HSE06 on r2SCAN geometries gives a Ga atom (bonded to 4 O; 3.32 Å from the defect) at an O vacancy (charge 0; the missing O was bonded to 1 In and 2 Zn; nearest metals In at 2.0 Å, Zn at 2.2 Å, Zn at 2.6 Å, Ga at 3.1 Å and Ga at 3.3 Å) in a-InGaZnO4 (low density, 4.75 g/cc) (remark: such values missed their lab check; a learned potential made the glass; includes a lasting rearrangement of the glass) a quadrupole coupling C_Q of ⁷¹Ga of 19.2 MHz.

r2SCAN gives P21/c ZrO2 with 3.12% of the cations replaced by Ga and 3.12% by Ta (relaxed lattice parameters and positions (zero stress), one Zr30GaTaO64 SQS, no configurational averaging) a mean static permittivity (at fixed strain) of 20.4, a lowest principal static permittivity (at fixed strain) of 16.9, a middle principal static permittivity (at fixed strain) of 21.3 and a highest principal static permittivity (at fixed strain) of 23.0.

ωB97X-D3(BJ) gives gaseous BiO⁺ (singlet, cation of: bismuth monoxide) a Hirshfeld charge on the Bi atom of 1.26 e and a Hirshfeld charge on the O atom of -0.26 e.

B2GP-PLYP-D3(BJ)//ωB97X-D3(BJ) predicts that the gas-phase dissociation SiHF2I → SiF2I + H (remark: not checked against measurements) has a bond dissociation energy at 0 K of 3.86 eV.